Simulation summary

## C replacing O, with added F, close to the interface of the a-SiO$_{2}$/a-InGaZnO$_{4}$ heterostructure, model no. 2, 1.9 Å from interface 1 on the amorphous InGaZnO$_{4}$ side
r²SCAN results
remark: one site in one model; one charge is only metastable; includes a wider rearrangement of the stack; an unsure charge correction; its depth differs with its charge; the same calculation in HSE06 missed its lab check
thermodynamic charge-state transition energy (+5/+3) measured from the valence band top of amorphous InGaZnO$_{4}$: 2.84 eV

## oxygen vacancy with incorporated sulfur near the interface between amorphous Al$_{2}$O$_{3}$ and the amorphous InGaZnO$_{4}$ beneath it, 2.4 Å from interface 1 on the amorphous InGaZnO$_{4}$ side
HISS results
remark: one site in one model; the passivant doesn't stay bonded at the defect; includes a wider rearrangement of the stack; an unsure charge correction; the same calculation in HSE06 missed its lab check
thermodynamic charge-state transition energy (+6/0) measured from the valence band top of amorphous InGaZnO$_{4}$: 2.46 eV